Calculated properties

| Crystal | System | Theory | Remark | K-point splitting of the top two valence bands [meV] | Atom-averaged electrostatic potential of the upper layer minus that of the lower layer [mV] |
|---|---|---|---|---|---|
| bilayer H-MoTe2 with 3R-type AbA BcB stacking | P = 2 GPa along the layer normal, ABC notation starting at the bottom, uppercase for anion sites | rev-vdW-DF2 with spin-orbit coupling | not checked against measurements | 107 | -80.1 |
| AbA BcB-stacked WS2 bilayer at 0° twist | P = 2 GPa along the layer normal, ABC notation starting at the bottom, uppercase for anion sites | HSE06 on r2SCAN+rVV10 geometries | not checked against measurements | 86 | -74.6 |